DFT results

We ran HSE06 on LiLaAg$_2$P$_2$ in P-3m1 and found that its computed band gap is 0.41 eV.